DFT results

According to r2SCAN meta-GGA, orthopyroxene zinc metasilicate has a CBM effective mass of 0.43 m_0.
At the r2SCAN meta-GGA level, ErTm5N6 [C2/m] shows a CBM effective mass of 0.20 m_0.